an isolated neutral Sr–Y atom pair (unrestricted formalism, lowest electronic state obtained) was studied in scalar-relativistic Hartree-Fock (remark: unlike r2SCAN's), where its net number of unpaired spins at a separation of 1.1 Å equals 5, its net number of unpaired spins at a separation of 1.2 Å equals 3, its net number of unpaired spins at a separation of 2.2 Å equals 1, its net number of unpaired spins at a separation of 2.4 Å equals 1 and its net number of unpaired spins at a separation of 2.6 Å equals 1.
an isolated neutral S–Ga atom pair (unrestricted formalism, lowest electronic state obtained) was studied in scalar-relativistic Hartree-Fock (remark: unlike r2SCAN's), where its net number of unpaired spins at a separation of 0.3 Å equals 3.
Within scalar-relativistic r2SCAN, an isolated pair of neutral Kr and Hf atoms (lowest electronic state found, spin-unrestricted) is found to have a net number of unpaired spins at a separation of 0.35 Å of 0.00, a net number of unpaired spins at a separation of 0.4 Å of 0.00, a net number of unpaired spins at a separation of 0.45 Å of 2, a net number of unpaired spins at a separation of 0.5 Å of 0.00, a net number of unpaired spins at a separation of 0.6 Å of 0.00 and a net number of unpaired spins at a separation of 0.7 Å of 0.00.
Within scalar-relativistic ωB97M-V, an isolated neutral Co–Kr atom pair (unrestricted formalism, lowest electronic state obtained) (remark: unlike r2SCAN's) is found to have a net number of unpaired spins at a separation of 0.4 Å of 1 and a net number of unpaired spins at a separation of 2 Å of 1.
an isolated neutral Ti–Ni atom pair (unrestricted formalism, lowest electronic state obtained) was studied in scalar-relativistic Hartree-Fock (remark: unlike r2SCAN's), where its net number of unpaired spins at a separation of 0.35 Å equals 2, its net number of unpaired spins at a separation of 1.3 Å equals 0.00, its net number of unpaired spins at a separation of 1.5 Å equals 0.00, its net number of unpaired spins at a separation of 1.6 Å equals 0.00 and its net number of unpaired spins at a separation of 1.8 Å equals 0.00.
Within scalar-relativistic r2SCAN, an isolated neutral Ti–W atom pair (unrestricted formalism, lowest electronic state obtained) is found to have a net number of unpaired spins at a separation of 0.7 Å of 0.00, a net number of unpaired spins at a separation of 0.8 Å of 0.00, a net number of unpaired spins at a separation of 0.9 Å of 0.00, a net number of unpaired spins at a separation of 1 Å of 0.00, a net number of unpaired spins at a separation of 1.1 Å of 0.00 and a net number of unpaired spins at a separation of 1.2 Å of 0.00.
an isolated neutral Sr–Lu atom pair (unrestricted formalism, lowest electronic state obtained) was studied in scalar-relativistic r2SCAN, where its net number of unpaired spins at a separation of 0.8 Å equals 1, its net number of unpaired spins at a separation of 0.9 Å equals 1, its net number of unpaired spins at a separation of 1 Å equals 1, its net number of unpaired spins at a separation of 1.1 Å equals 1, its net number of unpaired spins at a separation of 1.2 Å equals 1 and its net number of unpaired spins at a separation of 1.3 Å equals 3.
an isolated neutral Al–Mo atom pair (unrestricted formalism, lowest electronic state obtained) was studied in scalar-relativistic r2SCAN (remark: spin-contaminated, so the true ground state's may differ), where its net number of unpaired spins at a separation of 0.7 Å equals 1, its net number of unpaired spins at a separation of 2.2 Å equals 5 and its net number of unpaired spins at a separation of 2.4 Å equals 5.
an isolated neutral C–Co atom pair (unrestricted formalism, lowest electronic state obtained) was studied in scalar-relativistic LDA (remark: unlike r2SCAN's), where its net number of unpaired spins at a separation of 0.2 Å equals 1, its net number of unpaired spins at a separation of 0.35 Å equals 1, its net number of unpaired spins at a separation of 0.4 Å equals 1 and its net number of unpaired spins at a separation of 0.5 Å equals 1.
Within scalar-relativistic r2SCAN, an isolated system of two neutral bismuth atoms (unrestricted formalism, lowest electronic state obtained) is found to have a net number of unpaired spins at a separation of 1.2 Å of 0.00, a net number of unpaired spins at a separation of 1.3 Å of 0.00, a net number of unpaired spins at a separation of 1.4 Å of 0.00, a net number of unpaired spins at a separation of 1.5 Å of 0.00, a net number of unpaired spins at a separation of 1.6 Å of 0.00 and a net number of unpaired spins at a separation of 1.8 Å of 0.00.
an isolated neutral K–Sc atom pair (unrestricted formalism, lowest electronic state obtained) was studied in scalar-relativistic r2SCAN, where its net number of unpaired spins at a separation of 1.2 Å equals 2, its net number of unpaired spins at a separation of 1.3 Å equals 2, its net number of unpaired spins at a separation of 1.4 Å equals 2, its net number of unpaired spins at a separation of 1.5 Å equals 2, its net number of unpaired spins at a separation of 1.6 Å equals 2 and its net number of unpaired spins at a separation of 1.8 Å equals 2.
an isolated neutral Ge–W atom pair (unrestricted formalism, lowest electronic state obtained) was studied in scalar-relativistic ωB97M-V (remark: unlike r2SCAN's), where its net number of unpaired spins at a separation of 2 Å equals 2.
an isolated neutral Sr–Mo atom pair (unrestricted formalism, lowest electronic state obtained) was studied in scalar-relativistic r2SCAN, where its net number of unpaired spins at a separation of 0.9 Å equals 0.00, its net number of unpaired spins at a separation of 1 Å equals 2, its net number of unpaired spins at a separation of 1.1 Å equals 2, its net number of unpaired spins at a separation of 1.2 Å equals 2, its net number of unpaired spins at a separation of 1.3 Å equals 2 and its net number of unpaired spins at a separation of 2 Å equals 2.
Within scalar-relativistic PBE0, an isolated neutral Mn–Lu atom pair (unrestricted formalism, lowest electronic state obtained) (remark: unlike r2SCAN's) is found to have a net number of unpaired spins at a separation of 0.3 Å of 0.00 and a net number of unpaired spins at a separation of 0.35 Å of 0.00.
an isolated neutral Cu–Ge atom pair (unrestricted formalism, lowest electronic state obtained) was studied in scalar-relativistic ωB97M-V (remark: unlike r2SCAN's), where its net number of unpaired spins at a separation of 0.4 Å equals 1.
Within scalar-relativistic PBE0, an isolated pair of neutral Si and Rb atoms (lowest electronic state found, spin-unrestricted) (remark: unlike r2SCAN's) is found to have a net number of unpaired spins at a separation of 0.6 Å of 1 and a net number of unpaired spins at a separation of 1 Å of 1.
an isolated pair of neutral Sn and Os atoms (lowest electronic state found, spin-unrestricted) was studied in scalar-relativistic PBE0 (remark: unlike r2SCAN's), where its net number of unpaired spins at a separation of 0.45 Å equals 2.
an isolated neutral Mo–I atom pair (unrestricted formalism, lowest electronic state obtained) was studied in scalar-relativistic MP2 (remark: unlike r2SCAN's), where its net number of unpaired spins at a separation of 1.2 Å equals 1 and its net number of unpaired spins at a separation of 1.6 Å equals 3.
Within scalar-relativistic ωB97M-V, an isolated neutral Ir–Hg atom pair (unrestricted formalism, lowest electronic state obtained) (remark: unlike r2SCAN's) is found to have a net number of unpaired spins at a separation of 2.2 Å of 1.
Within scalar-relativistic r2SCAN, an isolated system of two neutral thallium atoms (unrestricted formalism, lowest electronic state obtained) is found to have a net number of unpaired spins at a separation of 1.8 Å of 2, a net number of unpaired spins at a separation of 2 Å of 2, a net number of unpaired spins at a separation of 2.2 Å of 2, a net number of unpaired spins at a separation of 2.4 Å of 2 and a net number of unpaired spins at a separation of 2.6 Å of 2.
an isolated neutral Mg–Si atom pair (unrestricted formalism, lowest electronic state obtained) was studied in scalar-relativistic LDA (remark: unlike r2SCAN's), where its net number of unpaired spins at a separation of 0.15 Å equals 0.00.
Within scalar-relativistic r2SCAN, an isolated neutral Mn–W atom pair (unrestricted formalism, lowest electronic state obtained) is found to have a net number of unpaired spins at a separation of 1.3 Å of 1, a net number of unpaired spins at a separation of 1.4 Å of 1, a net number of unpaired spins at a separation of 1.5 Å of 1 and a net number of unpaired spins at a separation of 1.6 Å of 1.
Within scalar-relativistic ωB97M-V, an isolated neutral K–W atom pair (unrestricted formalism, lowest electronic state obtained) (remark: unlike r2SCAN's) is found to have a net number of unpaired spins at a separation of 0.9 Å of 1 and a net number of unpaired spins at a separation of 1 Å of 3.
an isolated neutral As–La atom pair (unrestricted formalism, lowest electronic state obtained) was studied in scalar-relativistic r2SCAN, where its net number of unpaired spins at a separation of 0.3 Å equals 2, its net number of unpaired spins at a separation of 0.35 Å equals 2, its net number of unpaired spins at a separation of 0.4 Å equals 0.00, its net number of unpaired spins at a separation of 0.45 Å equals 0.00, its net number of unpaired spins at a separation of 0.5 Å equals 2 and its net number of unpaired spins at a separation of 0.6 Å equals 6.
an isolated neutral F–Na atom pair (unrestricted formalism, lowest electronic state obtained) was studied in scalar-relativistic r2SCAN, where its net number of unpaired spins at a separation of 0.5 Å equals 0.00, its net number of unpaired spins at a separation of 0.6 Å equals 0.00, its net number of unpaired spins at a separation of 0.7 Å equals 0.00, its net number of unpaired spins at a separation of 0.8 Å equals 0.00, its net number of unpaired spins at a separation of 0.9 Å equals 0.00 and its net number of unpaired spins at a separation of 1.1 Å equals 0.00.
an isolated neutral Sr–Rh atom pair (unrestricted formalism, lowest electronic state obtained) was studied in scalar-relativistic PBE0 (remark: unlike r2SCAN's), where its net number of unpaired spins at a separation of 0.4 Å equals 3.
an isolated neutral I–Bi atom pair (unrestricted formalism, lowest electronic state obtained) was studied in scalar-relativistic LDA (remark: unlike r2SCAN's), where its net number of unpaired spins at a separation of 0.6 Å equals 2.
Within scalar-relativistic MP2, an isolated neutral He–Ar atom pair (unrestricted formalism, lowest electronic state obtained) (remark: unlike r2SCAN's) is found to have a net number of unpaired spins at a separation of 0.125 Å of 2.
Within scalar-relativistic r2SCAN, an isolated neutral Sb–Os atom pair (unrestricted formalism, lowest electronic state obtained) is found to have a net number of unpaired spins at a separation of 1.8 Å of 1 and a net number of unpaired spins at a separation of 2 Å of 1.
an isolated pair of neutral V and Os atoms (lowest electronic state found, spin-unrestricted) was studied in scalar-relativistic r2SCAN, where its net number of unpaired spins at a separation of 0.7 Å equals 1, its net number of unpaired spins at a separation of 0.8 Å equals 1, its net number of unpaired spins at a separation of 0.9 Å equals 1, its net number of unpaired spins at a separation of 1 Å equals 1, its net number of unpaired spins at a separation of 1.1 Å equals 1 and its net number of unpaired spins at a separation of 1.2 Å equals 1.
an isolated pair of neutral S and Nb atoms (lowest electronic state found, spin-unrestricted) was studied in scalar-relativistic PBE0 (remark: unlike r2SCAN's), where its net number of unpaired spins at a separation of 1.2 Å equals 3.
an isolated neutral N–Cs atom pair (unrestricted formalism, lowest electronic state obtained) was studied in scalar-relativistic r2SCAN, where its net number of unpaired spins at a separation of 1.2 Å equals 0.00, its net number of unpaired spins at a separation of 1.3 Å equals 0.00, its net number of unpaired spins at a separation of 1.4 Å equals 0.00, its net number of unpaired spins at a separation of 1.5 Å equals 0.00, its net number of unpaired spins at a separation of 1.6 Å equals 0.00 and its net number of unpaired spins at a separation of 1.8 Å equals 0.00.